Computed values

optB88-vdW predicts that orthorhombic CHf$_2$NZr$_2$ (space group Cmmm) has a density of states within about 0.2 eV of the Fermi level of 0.575 states/eV per atom. r²SCANh gives a neutral H interstitial (H$_{i}$) in rhombohedral Cl$_6$Na$_2$PbSr (space group R3) (40-site supercell) a computed widest gap near the Fermi level of 3.533 eV, a computed gap between filled and empty levels of 1.841 eV, a net spin moment of the cell of 1 μB and a largest spin moment on one atom of 0.326 μB. rVV10 predicts that ZrSn2S4Se2 (space group C2/m) has an energy of formation of -0.8 eV per atom. hybrid DFT (HSE06) predicts that a substitutional vanadium impurity at the Mo site in monoclinic Hg$_2$Mo$_2$O$_7$ (space group P2/c) (substitution level 1/8) (remark: doubtful: it includes the strain energy of another functional's geometry) has a substitution energy of 1.2 eV. hybrid DFT (HSE06) predicts that monoclinic As$_2$BaO$_8$V (space group C2/m) has a net moment of 0.1 μB per atom. DFT (r2SCAN) gives the (10-10) surface of NbW2 (space group P-3m1) (15.6 Å film) a surface energy of 3.5 J/m². hybrid DFT (HSE06) gives a neutral He interstitial in TiPt6Ga (space group P4/mmm) (32-atom cell, from the pure elements) (remark: doubtful: it includes the strain energy of another functional's geometry) a defect formation energy of 4.1 eV. SOGGA11 predicts that a substitutional Ni impurity at the Al site (Ni$_{Al}$) (site 1 of 3) in orthorhombic Al$_4$Ca$_2$CuPt$_3$ (space group C222) (substitution level 1/12) has a density of states within about 0.4 eV of the Fermi level of 0.491 states/eV per atom.